First-principles data

| crystal | system | method | remark | result |
|---|---|---|---|---|
| hydroxylated monoclinic ZrO2(001), with 7.5 bridging OH per nm², after replacing 5.6 OH per nm² by Cl | reaction OH(surface) + 1/2 Cl2(g) → Cl(surface) + 1/2 O2(g) + 1/2 H2(g), lateral cell area of 1.07 nm² | HSE06//r2SCAN+rVV10 | not checked against measurements | mean reaction energy (from zero up to this coverage) 1.71 eV |
| initially clean β-Si3N4(10-10) with 1.5 H/nm² adsorbed | reaction 1/2 H2(g) → H(surface), lateral cell area of 1.32 nm² | RPBE//r2SCAN+rVV10 | not checked against measurements | mean reaction energy (from zero up to this coverage) -1.44 eV |
| NH2/NH3-terminated GaN(0001) (3:1, one ligand on every top Ga) after NH2-to-Br exchange at 1.0 sites/nm² | reaction NH2(surface) + 1/2 Br2(g) → Br(surface) + 1/2 N2(g) + H2(g), lateral cell area of 1.05 nm² | r2SCAN+rVV10 | not checked against measurements; the polar slab has an unscreened field | mean reaction energy (from zero up to this coverage) -0.81 eV |
| Ge(100)-(2×1), with one Cl on each dimer atom, after adsorbing 6.3 O per nm² | reaction 1/2 O2(g) → O(surface), 1.28 nm² cell | r2SCAN+rVV10 | this method missed its lab check on metals; a rebuilt layer, which a real surface needn't reach | mean reaction energy (from zero up to this coverage) -2.52 eV; mean reaction energy (from 3.1 per nm² up to this coverage) -2.57 eV |
| silicon (100) surface, initially bare with p(2×2) buckled dimers, with 10.2 × 10¹⁴ I atoms/cm² adsorbed | reaction I(g) → I(surface), lateral cell area of 1.18 nm² | RPBE//r2SCAN+rVV10 | r2SCAN+rVV10 missed its lab check on metals; a rebuilt layer, which a real surface needn't reach | mean reaction energy (from zero up to this coverage) -1.74 eV |
| Co(0001) surface carrying 9.5 adsorbed hydrogen atoms per nm², with no termination before adsorption | reaction 1/2 H2(g) → H(surface), lateral cell area of 0.63 nm² | RPBE//r2SCAN+rVV10 | r2SCAN+rVV10 missed its lab check | mean reaction energy (from zero up to this coverage) -0.40 eV; mean reaction energy (from 6.3 per nm² up to this coverage) -0.43 eV |
| initially bare Au(100), after adsorbing 0.7 I per nm² | reaction HI(g) → I(surface) + 1/2 H2(g), 1.34 nm² cell | rev-vdW-DF2//r2SCAN+rVV10 | r2SCAN+rVV10 missed its lab check | mean reaction energy (from zero up to this coverage) -1.26 eV |
| Rh(111) surface carrying 12.1 adsorbed oxygen atoms per nm², with no termination before adsorption | reaction H2O(g) → O(surface) + H2(g), lateral cell area of 0.75 nm² | RPBE//r2SCAN+rVV10 | r2SCAN+rVV10 missed its lab check; a rebuilt layer, which a real surface needn't reach; r2SCAN+rVV10's magnetism here may be an artefact | mean reaction energy (from zero up to this coverage) 1.24 eV |